Calculated properties

compound, space group, system, theory, result
MoRh2Zn, P4/mmm, "neutral Rh-on-Zn antisite, 32-atom cell", PBEsol, electronic density of states near the Fermi level (within about 0.4 eV) 0.710 states/eV per atom
Ti₃FeS₆, #163, -, SCAN+rVV10, electronic density of states near the Fermi level (within about 0.4 eV) 0.468 states/eV per atom; DOS spin polarization near E_F -39.87 %; largest atomic spin magnetic moment 3.391 μB
Ti3Mo13, Amm2, "Zr substituting for Ti (next to 12 Mo and 2 Ti), 1 in 6", r2SCAN, electronic density of states near the Fermi level (within about 0.4 eV) 0.604 states/eV per atom
Sc₆CuTe₂, #189, -, r2SCAN+SOC, electronic density of states near the Fermi level (within about 0.4 eV) 1.010 states/eV per atom